## wurtzite gallium mononitride, point defect Na_Ga, charge 0, spin 1, about Cs symmetry, nucleus: Ga with 4 N at 1.89 to 1.98 Å, 4.8 Å from the atom with the most spin, mean of 3 alike
r2SCAN on HSE06 geometries results
⁶⁹Ga quadrupole coupling constant: -17.7 MHz
Voronoi spin population of the atom: 0.000 electrons